Calculated properties

Crystal & Case & Theory & Remark & net GPC (Pt, 100 °C) [atoms/nm²] & net GPC (Pt, 300 °C) [atoms/nm²] \\
\hline
thermal ALD of Pt on Pt(111) from Pt(CH2CHCH2)2, then (CH3)3CNH2 & doses: 10 Pa for 2 s then 100 Pa for 10 s, with 5 s purges & a mean-field microkinetic model on optB88-vdW//rev-vdW-DF2 (worse than guessing on published processes) & this model missed its lab check; the precursor already loosens a ligand as it lands; the model has no sink for the precursor's carbon, so any that stays limits growth; unlimited, CVD-like growth from an endless supply of gas, with solid C favoured & 11 & 5.1 \\